DFT results

Calculations on rutile-phase TiO2 containing 2 V in place of Ti and 2 N in place of O per 8 formula units (energetically most favorable arrangement found, stress-free (P1), referred to the ideal rutile cell with a ≤ b) with r2SCAN+rVV10 (remark: this method missed its lab check; the cell is polar, so this may be a frozen ferroelectric's response; undoped rutile TiO2 comes out much too soft) yield a polar soft-mode frequency ωSM along a of 90 cm^-1, a b-axis soft-mode frequency of 80 cm^-1, a soft phonon frequency for polarization along c of 80 cm^-1, a fractional soft-mode contribution to ε_ion along a of 0.12, a fractional soft-mode contribution to ε_ion along b of 0.15 and a ratio of the soft-mode dielectric strength to the ionic permittivity along c of 0.12.
With DFT-LDA, we obtain for Si-substituted rutile TiO2 (1 Si_Ti per 8-f.u. cell) ((001) thin film, 0% in-plane biaxial strain, C2/m structure, parent rutile axes a ≤ b) (remark: the same calculation in r2SCAN+rVV10 missed its lab check; r2SCAN+rVV10 missed a lab check of how strain shifts anatase's soft mode; undoped rutile TiO2 comes out much too soft) a polar soft-mode frequency ωSM along a of 160 cm^-1, a b-axis soft-mode frequency of 160 cm^-1, a soft phonon frequency for polarization along c of 124 cm^-1, a fractional soft-mode contribution to ε_ion along a of 0.29, a fractional soft-mode contribution to ε_ion along b of 0.29 and a ratio of the soft-mode dielectric strength to the ionic permittivity along c of 0.40.